First-principles data

- Tl2BaCd2O4 [C2/m]: HSE06 theoretical minimum direct energy gap 2.197 eV
- hexagonal Se₂SnZn [P6₃mc]: HSE06 theoretical minimum direct energy gap 1.164 eV, harmonic average of the effective mass of holes over crystal directions 0.367 m₀
- orthorhombic Al₂GaN₄Sc [Cmmm], at 16 GPa: HSE06 theoretical minimum direct energy gap 3.594 eV
- trigonal BaN₂O₈Zr [P3̄m1]: HLE16 theoretical minimum direct energy gap 3.162 eV
- LiIn2SbS2 [I-4m2], on the lattice of LiIn2AsS2: HSE12 theoretical minimum direct energy gap 1.031 eV
- rhombohedral AlB₃GaSb₅ [R3m]: HSE06 theoretical minimum direct energy gap 0.439 eV
- orthorhombic AlAs₅Ga₃In [Imm2]: r²SCAN theoretical minimum direct energy gap 0.874 eV
- monoclinic S₅Sb₄ [P2₁]: HSE06+D3(BJ) theoretical minimum direct energy gap 2.215 eV